DFT results

tetragonal W2CoNi in I4/mmm was studied in HSE (remark: doubtful: it includes the strain energy of another functional's geometry), where its formation enthalpy equals 0.17 eV atom⁻¹.